Computed values

| crystal | symmetry | system | functional | result | observed |
|---|---|---|---|---|---|
| Pt2YMg | #225 | - | SCAN+rVV10 | volume 18.1 Å³ per atom | - |
| AlInSc2N4 | #10 | uniaxially strained by +1.2% along [100] | WC | calculated band gap 1.35 eV | - |
| HgZn3S2Te2 | P3m1 | - | Stillinger-Weber (force field) | elastic constant C44 23.58 GPa; Poisson's ratio (Hill average) 0.348; longitudinal speed of sound in a polycrystal 4.563 km/s; transverse speed of sound in a polycrystal 2.204 km/s; elastic Debye temperature 251.8 K | - |
| tungstyl chloride | #26 | -3% isotropic strain within the (100) plane | r²SCAN+rVV10 | lattice constant a 8.044 Å; lattice constant b 3.749 Å; lattice constant c 7.395 Å; density 4.270 g/cm³; mean distance to the nearest neighbour 1.980 Å; strain normal to the (100) plane 0.811 % | unstrained WO2Cl2 (Immm): density = 4.586 g/cm³ |